First-principles data

## Be2AlGaSi2N6 [P1]
mBEEF results
CBM effective mass: 0.39 m0

## Mg1 Sn5 Te6 [C2/m, monoclinic]
HISS results
CBM effective mass: 0.21 m0